compound; system; theory; remark; energetically favored charge state with the Fermi level at the top of the valence band of amorphous InGaZnO4 [e]; stable charge state at the CBM of amorphous InGaZnO4 [e]
V_O–H complex near the a-SiO2/a-InGaZnO4 interface; d_int = 1.3 Å (in a-InGaZnO4, from interface #1); HISS; "one site in one model; shallow levels aren't counted; the passivant doesn't stay bonded at the defect; includes a wider rearrangement of the stack"; 3; 1